Task: estimate the HSE result for a neutral H interstitial in Ba3SrMg4 (P4/mmm) (32-atom cell).
Answer: N(E) within ~0.4 eV of EF 0.794 states/eV per atom

Task: estimate the r²SCAN result for neutral antisite Pt on the Mg sublattice in Mg₂Pt₆B (No. 123) (36 atoms per supercell).
Answer: N(E) within ~0.4 eV of EF 0.564 states/eV per atom

Task: estimate the WC result for D019 WCo₃ (No. 194).
Answer: N(E) within ~0.4 eV of EF 0.835 states/eV per atom, spin polarisation of the electronic states near the Fermi level -3.47 % and maximum spin magnetic moment on a single atom 0.280 μB

Q: What does HSE give for La6IrCoPt2 (R3)?
A: The N(E) within ~0.4 eV of EF is 0.614 states/eV per atom.

Task: estimate the r²SCAN result for PdF5 (C2/c).
Answer: N(E) within ~0.4 eV of EF 0.850 states/eV per atom

Task: estimate the r2SCAN+D3(BJ) result for Sn₄S₃Se₂Te₃ (No. 156).
Answer: N(E) within ~0.4 eV of EF 0.224 states/eV per atom

Q: What does LDA give for As incorporated on the Bi sublattice in Sc₅SnBi₄ (No. 87) (1 in every 12 substituted)?
A: The N(E) within ~0.4 eV of EF is 0.378 states/eV per atom.

Q: What does r2SCAN+SOC give for a neutral vacancy on the Hf sublattice (next to 2 C and 1 N) in Hf₈C₃N₂ (No. 12) (26 atoms per supercell)?
A: The N(E) within ~0.4 eV of EF is 0.359 states/eV per atom.